Crystal & Symmetry & Case & Functional & Remark & Result \\
\hline
amorphous SiO2 with 4.1 OH per 100 Å² of surface & - & reaction BuPO3H2 → O2P(OH)Bu* + H* (by O-H scission, opening one of the surface's Si-O bonds; BuPO3H2 = butylphosphonic acid), lateral cell area 1.45 nm², under 10 Pa of gas & transition-state theory on ωB97M-V//r²SCAN+rVV10 & r2SCAN+rVV10 missed its lab check on sticking probabilities; an unconfirmed saddle; one patch of a glass that a learned potential made; the product can fall back, so it assumes a further step that takes 1 s; the slab has a lower form; with estimated vibrations & base-10 logarithm of the per-site net rate in s⁻¹ at 150 °C, assuming no competing reactions -1.6; base-10 logarithm of the per-site net rate in s⁻¹ at 250 °C, assuming no competing reactions -3.4; base-10 logarithm of the per-site net rate in s⁻¹ at 350 °C, assuming no competing reactions -5.6; base-10 logarithm of the per-site net rate in s⁻¹ at 450 °C, assuming no competing reactions -7.2 \\
W (110), bare & - & reaction Hf(NMe2)4 → C8H23HfN4* + H* (by C-H scission; Hf(NMe2)4 = tetrakis(dimethylamido)hafnium) at a full inhibitor layer of iodoethane (bound by EtI → C2H4* + I* + ½ H2; 2.7 per nm²), lateral cell area 1.48 nm², under 10 Pa of gas & transition-state theory on optB88-vdW//r²SCAN+rVV10 & not checked against measurements; assumes that the H is carried off; the inhibitors move aside, over an unknown barrier; with estimated vibrations & base-10 logarithm of the per-site net rate in s⁻¹ at 150 °C, assuming no competing reactions -8.2; base-10 logarithm of the per-site net rate in s⁻¹ at 250 °C, assuming no competing reactions -7.9; base-10 logarithm of the per-site net rate in s⁻¹ at 350 °C, assuming no competing reactions -7.7 \\
Ga2O3 (amorphous) & - & O atom (bonded to 3 Ga at 1.84 to 1.91 Å), defect-free quenched configuration #4 & HSE06 on r²SCAN geometries & such values missed their lab check; a learned potential made the glass & NQCC C_Q for ¹⁷O 7.33 MHz \\
ordered In0.75Al0.25As & P-43m, no. 215 & Si on the In site (Si_In), chemically ordered alloy, elemental reservoirs (Δμi = 0 for all species) & HSE & not checked against measurements & formation energy for EF in the middle of the band gap 0.57 eV; preferred defect charge q with the electron chemical potential at mid-gap 1 e; formation energy (charge +1, Fermi level at VBM) 0.05 eV \\
the gas-phase reaction Si(iBu)(OMe)3 → SiH(OMe)3 + Me2C=CH2 & - & - & PBE0-D3(BJ) & not checked against measurements & reaction enthalpy at 298 K 126.2 kJ/mol; ΔS_rxn at 298 K and 1 bar 185 J/(mol K) \\
Ca-Zr co-doped wurtzite AlN with 4.17% Ca and 4.17% Zr on the cation sites & - & no applied stress, one SQS realization with cell contents Al44Ca2Zr2N48 & LDA & the same calculation in r2SCAN+rVV10 missed its lab check & kt^2 10.7 % \\
TiCl3(ads) → TiCl2(ads) + Cl(ads) on Al-terminated Al3Ti(110) & - & - & rev-vdW-DF2 & this method missed its lab check & transition-state energy relative to the adsorbed reactant 0.37 eV \\
amorphous indium gallium zinc oxide with an atomic ratio of In:Ga:Zn = 4:2:3 & - & O atom (neighbours Ga at 1.82 Å (which has 4 O), Zn at 1.95 Å (4 O), In at 2.23 Å (5 O)), pristine, quenched model 2, 1 eV broadening, energies calibrated against the measured ZnO peak & r²SCAN with a full core hole & not checked against measurements; a learned potential made the glass & σ_peak (O K-edge absorption, 1st of 3 peaks) 1.11 Mb; absolute height of the 2nd of 3 peaks in the oxygen K-edge absorption spectrum 0.63 Mb; O K-edge absorption cross section at the 3rd of 3 peaks 0.42 Mb \\
gas-phase dissociation W(NtBu)(NMe2)⁺ → W(NMe2)⁺ + NtBu & - & - & ωB97M-V//ωB97X-D3(BJ) & not checked against measurements; a ground state's spin is unsure; spin-contaminated & energy of dissociation at 0 K 5.53 eV \\
interstitial H in amorphous InGaZnO4 of low density (5.53 g/cm³) & - & 168-atom sample no. 3, Fermi level at the conduction band minimum, against ½H2 & DD-PBE0 & a learned potential made the glass; the activation energy is too high, to judge by measurements; the highest saddle's energy is only estimated & E_f + Em (lowest formation energy, long-range migration barrier), q = +1 0.87 eV \\
hydroxylated m-HfO2(-111) surface (OH coverage: 2.3 nm⁻² terminal, 2.3 nm⁻² bridging) & - & band of the bend of OH bonded to two Hf (the highest in wavenumber of 5 such; one mode per cell) at the reacting site after the step O-H* + HfI4 → O-HfI3* + HI, cell covering 1.3 square nanometres & rev-vdW-DF2 & not checked against measurements; the product may have lower forms & infrared intensity I⊥ (per cell, field perpendicular to the surface plane) 0.3 km/mol \\
wurtzite GaN with Zn on 12.5% of the cation sites and Ti on 12.5% of the cation sites & - & stress-free, one quasi-random Ga36Zn6Ti6N48 cell, single domain & GGA-PBEsol & not checked against measurements & piezoelectric coefficient e33 0.97 C m⁻²; piezoelectric coefficient e31 -0.45 C m⁻²; piezoelectric coefficient e15 -0.23 C m⁻²; effective e31 of a clamped film -0.77 C m⁻² \\
amorphous phase of TiSi2O6 & - & reaction Ti-O + H2O → Ti-OH + H-O of one molecule with one Ti-O bond, average of 3 typical bonds & rev-vdW-DF2 on r²SCAN+rVV10 geometries & the same calculation in r2SCAN+rVV10 missed its lab check on reaction energies; a learned potential made the glass; the search is unsure in glasses with a metal; at some sites the attacked bond doesn't fully break & ΔEr with respect to the isolated gas molecule and the empty glass host (exothermic if < 0) 0.11 eV \\
ligand redistribution Ir(CH2CHCH2)(CO)3(g) + Al(CH3)3(g) → Ir(CH3)(CO)3(g) + Al(CH2CHCH2)(CH3)2(g) & - & - & transition-state theory with Eckart tunneling on ωB97M-V//ωB97X-D3(BJ) & not checked against measurements; part of the path wasn't followed, so the barrier may be higher; a lower saddle may exist & log10 of the high-pressure-limit rate constant (cm³ molecule⁻¹ s⁻¹) at 100 °C -25.5; log10 of the high-pressure-limit rate constant (cm³ molecule⁻¹ s⁻¹) at 200 °C -23.4; log10 of the high-pressure-limit rate constant (cm³ molecule⁻¹ s⁻¹) at 300 °C -22.0; log10 of the high-pressure-limit rate constant (cm³ molecule⁻¹ s⁻¹) at 400 °C -21.0 \\
clean Ge0.875Sn0.125(001)-(2×1) surface, pseudomorphically strained to Ge (−1.9% strain) & - & reaction BH3(g) → BH2* + H* (dissociative adsorption) at the two atoms of one dimer (bare Ge and bare Ge), cell cross-section 2.56 nm² parallel to the surface & transition-state theory on rev-vdW-DF2//r²SCAN+rVV10 & r2SCAN+rVV10 missed its lab check on barriers; one random arrangement of the alloy & log10(k/s⁻¹) from the adsorbed state at 300 °C 11.5; log10(k/s⁻¹) from the adsorbed state at 400 °C 11.8; log10(k/s⁻¹) from the adsorbed state at 500 °C 11.9 \\
a-In-Zn-O (cation ratio In:Zn = 1:1) & - & Zn atom (bonded to 4 O; 3.70 Å from the defect) at an O vacancy holding two H (charge +2; as one H on metal and a hydroxyl; the missing O was bonded to 2 In and 1 Zn; nearest metals Zn at 1.9 Å, In at 2.0 Å, In at 2.3 Å, In at 3.2 Å and In at 3.4 Å) & HSE06 on r²SCAN geometries & such values missed their lab check; a learned potential made the glass & ⁶⁷Zn quadrupole coupling constant (C_Q) 31.3 MHz \\
non-polar orthorhombic (Pbcn) Hf0.5Zr0.5O2 with Nb on 12.5% of the cation sites and N on 6.25% of the anion sites & - & stress-free, one quasi-random Hf14Zr14Nb4O60N4 cell & r²SCAN+rVV10 & - & effective coordination number of niobium 5.2; average bond length of Nb 1.991 angstrom; effective coordination number of hafnium 5.8; average bond length of Hf 2.082 angstrom; effective coordination number of zirconium 5.8; average bond length of Zr 2.097 angstrom \\
heavily molybdenum-doped SnO2 (P42/mnm) with 3.12% tin-site substitution (8.6×10²⁰ cm⁻³) & - & neutral dopants arranged periodically, fixed undoped r2SCAN cell, without spin-orbit interaction & TASK on r²SCAN geometries & not checked against measurements & doped-to-undoped conduction band velocity ratio at the filling level for one electron per dopant, corrected for supercell band folding 0.97; spectral weight of the unfolded conduction band at the level corresponding to one electron per dopant 96 %; relative Mo weight in conduction-band states at the one-electron-per-dopant filling level 0.6 %; pre-doping CB weight on the replaced atom at EF for 1 e⁻ per dopant 1.7 % \\
surface reaction SiO(ads) → O(ads) + Si(ads) on Al/Ir-terminated IrAl(110) & - & - & harmonic transition-state theory on r²SCAN+rVV10//rev-vdW-DF2 & the same calculation in rev-vdW-DF2 missed its lab check on barriers; a pose that displaces a surface atom is lower; only an estimate, as no saddle converged & log₁₀ of the forward rate constant kf (s⁻¹) at 200 °C 6.3; log₁₀ of the forward rate constant kf (s⁻¹) at 300 °C 7.3; log₁₀ of the forward rate constant kf (s⁻¹) at 400 °C 8.0 \\
abstraction RuOF4(g) + H(g) → RuOF3(g) + HF(g) & - & - & PBE0-D3(BJ) on a saddle from the learned potential OrbMol-v2 & not checked against measurements; DFT didn't confirm this saddle & E_elec(TS) − E_elec(separated reactants) on the doublet surface 26.6 kJ/mol \\
free pair of neutral carbon and selenium atoms & - & lowest state found, a positive value means Se is the positive end of the dipole & scalar-relativistic r²SCAN & - & μ(R = 0.125 Å) 1.24 D; μ(R = 0.15 Å) 1.01 D; μ(R = 0.2 Å) -3.13 D; μ(R = 0.25 Å) -2.08 D; μ(R = 0.3 Å) -1.54 D; μ(R = 0.35 Å) -0.19 D \\
CHC* dissociation to CH* + C* on MnP-type RhSi(011) (Si termination, b < a < c setting) & - & - & optB88-vdW//rev-vdW-DF2 & not checked against measurements & reaction energy at infinite separation of the adsorbed species 1.58 eV \\
ruthenium metal & P63/mmc, no. 194 & free-standing 0.8 nm diameter [2-1-10] nanowire, 10-atom repeat unit & PBEsol on rescaled r²SCAN geometries & this method missed its lab check on elements' work functions & WF 4.73 eV \\
a free-standing (110) film of 2 cation layers cut from tetragonal (P42/nmc) ZrO2 & - & indexed on a 3.6 × 3.6 × 5.2 Å cell, with 2 H2O taken up on each face per 26 Å² cell & one-shot HSE06 on r²SCAN+rVV10 orbitals and geometries & the same calculation in r2SCAN+rVV10 missed its lab check & surface formation energy (mean of both faces, relative to the crystal and free H2O at 0 K) -0.1 J m⁻² \\